Computed values

monoclinic HfO2 in P21/c, Mg on Hf's site next to Si on Hf's site, charge -2 by DFT (r2SCAN) (remark: such values missed their lab check, which had only other elements) => Hf 4f E$_{B}$(defective) − E$_{B}$(pristine) in the initial-state picture for an atom 3.1 Å from the defect centre -0.27 eV, Hf 4f E$_{B}$(defective) − E$_{B}$(pristine) in the initial-state picture for an atom 3.9 Å from the defect centre -0.59 eV
ordered Hf$_{0.5}$Zr$_{0.5}$O$_{2}$ in Pc, Al-vacancy pair (AlZr–VO), polar orthorhombic phase, alternating Hf/Zr (001) layers, charge state +1, O site coordinated by 2 Zr (2.04–2.16 Å) and 1 Hf (2.13 Å) by DFT (r2SCAN) (remark: such values missed their lab check, which had only other elements; the frozen core may make Hf's shifts 10 to 20% too large) => Hf 4f E$_{B}$(defective) − E$_{B}$(pristine) in the initial-state picture for an atom 3.2 Å from the defect centre 0.24 eV, Hf 4f E$_{B}$(defective) − E$_{B}$(pristine) in the initial-state picture for an atom 3.9 Å from the defect centre 0.02 eV, Hf 4f E$_{B}$(defective) − E$_{B}$(pristine) in the initial-state picture for an atom 5.6 Å from the defect centre 0.37 eV